Calculated properties

Within PBEsol on HSE06 geometries, the point defect P_O in corundum (Al₂O₃) (charge 0, spin 1/2, about C2 symmetry, nucleus: Al with 5 O at 1.78 to 2.12 Å and 1 P at 2.12 Å, 2.12 Å from the atom with the most spin, mean of 2 alike) (remark: the isotropic part lacks core polarization) is found to have an a_iso(²⁷Al) of -18.3 MHz and an axial part b of the aluminum-27 hyperfine interaction (A∥ = A_iso + 2b) of 0.86 MHz.
Within HSE, the point defect P_Al in wurtzite AlN (charge +1, spin 1/2, about Cs symmetry, nucleus: Al with 4 N at 1.86 to 1.93 Å, 3.15 Å from the atom with the most spin, mean of 2 alike) (remark: this charge is never the stable one; the isotropic part lacks core polarization) is found to have an a_iso(²⁷Al) of 25.3 MHz and an axial part b of the aluminum-27 hyperfine interaction (A∥ = A_iso + 2b) of 1.93 MHz.
Within PBEsol on HSE06 geometries, a Pt_Si-Al_Si pair in c-Si (charge 0, spin 1/2, about C1 symmetry, nucleus: Al with 3 Si at 2.43 to 2.45 Å and 1 Pt at 2.44 Å, part of the defect, 3.86 Å from the atom with the most spin) (remark: the isotropic part lacks core polarization) is found to have an a_iso(²⁷Al) of -6.54 MHz and an axial part b of the aluminum-27 hyperfine interaction (A∥ = A_iso + 2b) of -0.90 MHz.
A Hᵢ-Al_Si pair in sinoite (Si₂N₂O) (charge -1, spin 1/2, about C1 symmetry, nucleus: Al with 1 O at 1.71 Å and 3 N at 1.83 to 1.84 Å, part of the defect, 3.29 Å from the atom with the most spin) was studied in PBEsol on HSE06 geometries (remark: this charge is never the stable one; the isotropic part lacks core polarization), where its a_iso(²⁷Al) equals -1.35 MHz and its axial part b of the aluminum-27 hyperfine interaction (A∥ = A_iso + 2b) equals 0.46 MHz.
A C_Si-Al_Si pair in α-quartz SiO₂ (P3₂21, #154) (charge 0, spin 1/2, about C1 symmetry, nucleus: Al with 4 O at 1.70 to 1.84 Å, part of the defect, 3.62 Å from the atom with the most spin) was studied in DD-PBE0 on HSE06 geometries (remark: the isotropic part lacks core polarization), where its a_iso(²⁷Al) equals -0.18 MHz and its axial part b of the aluminum-27 hyperfine interaction (A∥ = A_iso + 2b) equals 0.45 MHz.